DFT results

When an Y–Y defect pair (Y_Hf–Y_Hf) in polar orthorhombic hafnia [Pca21] is calculated with HSE06 (remark: the host may rearrange around Y_Hf–Y_Hf(+2); the host may rearrange around Y_Hf–Y_Hf(+1)), the transition level above valence band (+2/+1) is 0.44 eV and the transition level below conduction band (+2/+1) is 5.64 eV. We ran r2SCAN on P on N's site next to interstitial F in wurtzite GaN [P63mc] and found that its transition level above valence band (+3/+1) is 0.34 eV and its transition level above valence band (+1/-1) is 0.88 eV. We ran r2SCAN with HSE06 band edges on Er on Li's site in Li3NbO4 [I-43m] (remark: further charges may be stable; 4f levels left out) and found that its transition level above valence band (+2/+1) is 4.26 eV, its transition level below conduction band (+2/+1) is 1.26 eV, its transition level above valence band (+1/0) is 4.56 eV and its transition level below conduction band (+1/0) is 0.95 eV. When Ge on S's site in 2H-WS2 [P63/mmc] is calculated with HSE06, the transition level above valence band (-1/-2) is 1.14 eV and the transition level below conduction band (-1/-2) is 0.44 eV.